Simulation summary

According to r2SCAN+rVV10, monoclinic CsBeSi3P5 (space group C2/c, #15) has a bulk modulus B_0 of 58 GPa.
According to DFT-r2SCAN, monoclinic CoNbO4 (space group P2/c, #13) has a bulk modulus B_0 of 226 GPa.
According to DFT-r2SCAN, hexagonal Hf5CuSn3 (space group P6_3/mcm, #193) has a bulk modulus B_0 of 127 GPa.
According to DFT-r2SCAN, Sc6N5F (space group C2/m) has a bulk modulus B_0 of 183 GPa.
At the r2SCAN+rVV10 level, MgHg2CdTe4 (space group I-42m) shows a bulk modulus B_0 of 42 GPa.
According to DFT-r2SCAN, cubic PdSbAs (space group P2_13, #198) has a bulk modulus B_0 of 108 GPa.
At the r2SCAN+rVV10 level, HgCd4ZnTe2Se4 (space group C2) shows a bulk modulus B_0 of 52 GPa.
At the r2SCAN+U level, triclinic Nd3Cu2Hf(PO4)(SO4)3(TeO3)4 (space group P1, #1) shows a bulk modulus B_0 of 52 GPa.